With r2SCAN, we obtain for Ga2Ru [Fddd] a calculated density of 9.51 g cm⁻³, a formation energy with respect to competing phases of -66 meV atom⁻¹ and an atomization energy per atom of 4.43 eV/atom.
With r2SCAN+rVV10, we obtain for KAcTe2 [Fm-3m] a calculated density of 6.39 g cm⁻³, a formation energy with respect to competing phases of 161 meV atom⁻¹ and an atomization energy per atom of 4.04 eV/atom.
Calculations on Al2YLaO6 [P21/m] with PBE yield a calculated density of 5.78 g cm⁻³ and an atomization energy per atom of 6.66 eV/atom.
Calculations on MgH2 [P63/mmc] with r2SCAN yield a calculated density of 1.64 g cm⁻³, a formation energy with respect to competing phases of 245 meV atom⁻¹ and an atomization energy per atom of 2.15 eV/atom. In the lab, MgH2 (P42/mnm) shows a density of 1.45 g/cm³ and a cohesive energy of 2.27 eV per atom.
Calculations on ScCoH3 [Cmcm] with r2SCAN yield a calculated density of 4.58 g cm⁻³, a formation energy with respect to competing phases of -13 meV atom⁻¹ and an atomization energy per atom of 3.65 eV/atom.
With r2SCAN+rVV10, we obtain for NpBiTe [I4/mmm] a calculated density of 10.33 g cm⁻³, an atomization energy per atom of 4.33 eV/atom and a DOS at the Fermi level of 0.064 per eV per atom.
Calculations on wurtzite MgSe with r2SCAN yield a calculated density of 3.26 g cm⁻³, a formation energy with respect to competing phases of -728 meV atom⁻¹ and an atomization energy per atom of 3.59 eV/atom. In experiments on MgSe (phase not stated), the density is 4.21 g/cm³ and the cohesive energy is 662 kJ/mol, or 3.43 eV per atom (heats of formation).
With r2SCAN, we obtain for SrNb2O6 [P-3c1] a calculated density of 4.69 g cm⁻³ and an atomization energy per atom of 6.62 eV/atom. As measured, SrNb2O6 (monoclinic, P21/c) has a density of 5.11 g/cm³ (298 K).
Calculations on TaNaRb2S4 [I-42m] with r2SCAN+rVV10 yield a calculated density of 3.71 g cm⁻³ and an atomization energy per atom of 4.34 eV/atom.
Calculations on Rb2Hg3O4 [Ibam] with r2SCAN yield a calculated density of 7.95 g cm⁻³, a formation energy with respect to competing phases of 40 meV atom⁻¹ and an atomization energy per atom of 2.36 eV/atom.
Calculations on Ru2LaAs2 [I4/mmm] with PBE yield a calculated density of 8.48 g cm⁻³, a formation energy with respect to competing phases of -16 meV atom⁻¹, an atomization energy per atom of 5.49 eV/atom and a DOS at the Fermi level of 0.51 per eV per atom.
With r2SCAN, we obtain for CdSb2O6 [P63/mcm] a calculated density of 6.34 g cm⁻³, a formation energy with respect to competing phases of 30 meV atom⁻¹ and an atomization energy per atom of 4.09 eV/atom.